r2SCAN meta-GGA predicts that an O atom (bonded to 3 Zn at 1.87 to 1.91 Å) in non-crystalline Ga-Zn oxide of metal composition Ga:Zn = 1:2 (melt-quench model no. 1, without defects) (remark: such values missed their lab check; a learned potential made the glass) has an oxygen-17 quadrupolar coupling C_Q of 5.02 MHz and a η (EFG) of 0.44.
ωB97X-D3(BJ) gives gaseous Ni(CO)2(NH3)⁺ (doublet, cation of: amminedicarbonylnickel) a net Hirshfeld charge on the Ni atom of 0.25 e, a Hirshfeld q_min(CO ligand) of 0.18 e, a highest net charge on an individual carbonyl ligand from Hirshfeld population analysis of 0.20 e, a sum of Hirshfeld atomic charges over the NH3 ligand of 0.36 e, a Ni Hirshfeld spin population of 0.92 and a minimum Hirshfeld spin population on a single CO ligand of 0.02.
r2SCAN+rVV10 gives SiMe4 adsorbed on fluorinated monoclinic HfO2(001), with 7.6 bridging F per nm² (coverage 0.95 per nm², intact) (remark: one of several forms of this termination; the surface is metastable, as it has a lower form) an E_def,surf of 0.13 eV, an adsorbate distortion energy of 0.07 eV, an interaction energy between the deformed adsorbate and the deformed surface of -0.82 eV and a nonlocal dispersion component of E_ads of -0.34 eV.
HSE06 on r2SCAN geometries predicts that an O atom (bonded to 2 In, 1 Ga and 1 Zn; 3.90 Å from the defect) at interstitial H (charge -1; as H on metal; nearest metals In at 1.8 Å, Ga at 2.8 Å, In at 3.1 Å, In at 3.1 Å and Zn at 3.2 Å) in a-InGaZnO4 (low density, 4.75 g/cc) (remark: such values missed their lab check; a learned potential made the glass; usually not the lowest form at this charge) has an oxygen-17 quadrupolar coupling C_Q of -2.46 MHz.
rev-vdW-DF2 gives the band of the Si-O stretch of OH bonded to Hf and Si (mixed with the motion of the slab's own bonds; one mode per cell) at the reacting site before the step O-HfCl3* + H2O → O-HfCl2(OH)* + HCl (earlier: HfCl4 binds at O-H and loses Cl as HCl) on low-cristobalite SiO2(101) (single-silanol coverage: 4.9 nm⁻²) (in-plane cell area of 1.6 nm²) a d_avg of the bonds involved in the stretching mode of 1.688 angstrom.
r2SCAN meta-GGA gives an interstitial Pb atom in amorphous hydrogenated silicon carbonitride, a-SiCN:H, containing 39 at.% H (charge +1 e, most stable site in each amorphous cell, cell-averaged) (remark: this method missed its lab check; the glass is a bond-switching model; charge or spin leaves the guest in some cells) a d_min(Pb–X), X = any neighbouring atom of 2.42 angstrom.
transition-state theory on optB88-vdW//r2SCAN+rVV10 predicts that the reaction O-[C3H9Si]* + Mo(NtBu)2(NMe2)2 → O-Mo(NtBu)2(NMe2)* + [C3H9Si]NMe2 (Mo(NtBu)2(NMe2)2 = bis(tert-butylimido)bis(dimethylamido)molybdenum) at a full inhibitor layer of (dimethylamino)trimethylsilane (bound by SiMe3(NMe2) + H* → SiC3H9* + C2H7N; 2.7 per nm²), less one molecule per cell, on a-Al2O3 (7.2 OH/nm²) (in-plane cell area 1.11 nm², pressure of the gas 10 Pa) (remark: not checked against measurements; crowded by its periodic images; one patch of a glass that a learned potential made; the slab has a lower form; with estimated vibrations) has a base-10 logarithm of the per-site net rate in s⁻¹ at 150 °C, assuming no competing reactions of -10.8, a base-10 logarithm of the per-site net rate in s⁻¹ at 250 °C, assuming no competing reactions of -9.0 and a base-10 logarithm of the per-site net rate in s⁻¹ at 350 °C, assuming no competing reactions of -8.4.
scalar-relativistic ωB97M-V gives the isolated neutral Cd–Re diatomic system (energy: CM frame, scattering: classical, potential: repulsive part, state: lowest found) (remark: not checked against measurements) a transport cross section at 100 eV of 5.43 Å², a transport cross section at 300 eV of 3.48 Å², a transport cross section at 1000 eV of 2.04 Å² and a transport cross section at 3000 eV of 1.15 Å².
r2SCAN+rVV10 predicts that the reaction N-H* + HfCp(NMe2)3 → N-Hf(C5H5)(NMe2)2* + HNMe2 (HfCp(NMe2)3 = (cyclopentadienyl)tris(dimethylamido)hafnium) on a-Si3N4 with 4.3 F/nm² and 4.3 NH/nm² (A = 1.16 nm² per cell) (remark: crowded by its periodic images; one patch of a glass that a learned potential made; other bonds change too; the slab has a lower form) has a dTS(H–N) of the bond formed in the reaction of 1.45 angstrom, a dTS(Hf–N) of the bond formed in the reaction of 2.25 angstrom, a dTS(N–H) of the bond cleaved in the reaction of 1.21 angstrom, a dTS(Hf–N) of the bond cleaved in the reaction of 2.23 angstrom, a minimum possible magnitude of the transition state's imaginary frequency of 915 cm^-1 and a ZPE contribution to the energy of the transition state measured from the separated reactants of 0.08 eV.
ωB97M-V/SMD//B3LYP-D4 gives the HF pathway for Si–O cleavage of the SiO_xN_y model cluster Si(NHSiH3)(OSiH3)(OH)-OSiH3 in water (extra explicit waters: 3, etchant: 1 M, mechanism: associative) (remark: this method missed its lab check; in ωB97M-V/SMD it lies below a neighboring minimum, so is no barrier from that side) a ΔG of TS2 vs. separated reactants (H transfer, 25 °C) of 40.9 kJ mol⁻¹ and a G_rel of the 3rd TS (Si-O bond-breaking step, T = 25 °C, zero at isolated reactants) of 40.0 kJ mol⁻¹.
PW6B95-D3(BJ)//ωB97X-D3(BJ) predicts that the gas-phase reaction Si(CH3)3(N(CH3)2) + cyclo[NHSiH2NHSiH2] → Si(CH3)3(cyclo[NSiH2NHSiH2]) + HN(CH3)2 (second reactant: a molecular model of a silazane ring of two Si; surface modeled: silicon nitride) (remark: not checked against measurements; a structure keeps a stray imaginary mode) has an enthalpy of activation at 298 K (singlet pathway, from separated reactants) of 107.4 kJ mol⁻¹.
optB88-vdW//r2SCAN+rVV10 gives Mo(CO)6 adsorbed on Si(100)-(2×1) with two Cl per dimer, one on each dimer atom (A = 1.18 nm² per cell) (remark: not checked against measurements) a molecular ΔE_ads (negative for binding) of -0.42 eV.